At the rev-vdW-DF2 level, C6H6 adsorbed on N/Ti-terminated TiN(100) (remark: this method missed its lab check on binding energies) shows a harmonic free energy of adsorption at 10 Pa (200 °C) of 0.48 eV, a harmonic free energy of adsorption at 10 Pa (300 °C) of 0.71 eV and a harmonic free energy of adsorption at 10 Pa (400 °C) of 0.92 eV.
At the r²SCAN+rVV10//rev-vdW-DF2 level, adsorbed CH3Cl on silicon-terminated MoSi2(10-11) (hexagonal polymorph) (remark: the same calculation in rev-vdW-DF2 missed its lab check on binding energies) shows a harmonic free energy of adsorption at 10 Pa (200 °C) of 0.65 eV, a harmonic free energy of adsorption at 10 Pa (300 °C) of 0.85 eV and a harmonic free energy of adsorption at 10 Pa (400 °C) of 1.05 eV.
At the r²SCAN+rVV10//rev-vdW-DF2 level, NH3 adsorbed on the Ni(111) surface (remark: the same calculation in rev-vdW-DF2 missed its lab check on binding energies) shows a harmonic free energy of adsorption at 10 Pa (200 °C) of 0.07 eV, a harmonic free energy of adsorption at 10 Pa (300 °C) of 0.28 eV and a harmonic free energy of adsorption at 10 Pa (400 °C) of 0.50 eV.
At the r²SCAN+rVV10//rev-vdW-DF2 level, CH3Cl adsorbed on the Mo(321) surface (remark: the same calculation in rev-vdW-DF2 missed its lab check on binding energies) shows a harmonic free energy of adsorption at 10 Pa (200 °C) of 0.07 eV, a harmonic free energy of adsorption at 10 Pa (300 °C) of 0.29 eV and a harmonic free energy of adsorption at 10 Pa (400 °C) of 0.51 eV.
According to optB88-vdW//rev-vdW-DF2, N2 adsorbed on the Ru(0001) surface (remark: the same calculation in rev-vdW-DF2 missed its lab check on binding energies) has a harmonic free energy of adsorption at 10 Pa (200 °C) of 0.37 eV, a harmonic free energy of adsorption at 10 Pa (300 °C) of 0.59 eV and a harmonic free energy of adsorption at 10 Pa (400 °C) of 0.81 eV.
At the optB88-vdW//rev-vdW-DF2 level, single-atom I adsorbate on the mixed Al+Ir termination of IrAl(110) (remark: the same calculation in rev-vdW-DF2 missed its lab check on binding energies) shows a harmonic free energy of adsorption at 10 Pa (200 °C) of -1.85 eV, a harmonic free energy of adsorption at 10 Pa (300 °C) of -1.65 eV and a harmonic free energy of adsorption at 10 Pa (400 °C) of -1.44 eV.
According to rev-vdW-DF2, PF3 adsorbed on Si-terminated IrSi(011) (axes b < a < c) (remark: this method missed its lab check on binding energies) has a harmonic free energy of adsorption at 10 Pa (200 °C) of -0.02 eV, a harmonic free energy of adsorption at 10 Pa (300 °C) of 0.23 eV and a harmonic free energy of adsorption at 10 Pa (400 °C) of 0.48 eV.
At the rev-vdW-DF2 level, surface-bound AlH3 on aluminum-terminated Al3Ti(110) (remark: this method missed its lab check on binding energies) shows a harmonic free energy of adsorption at 10 Pa (200 °C) of -0.70 eV, a harmonic free energy of adsorption at 10 Pa (300 °C) of -0.45 eV and a harmonic free energy of adsorption at 10 Pa (400 °C) of -0.21 eV.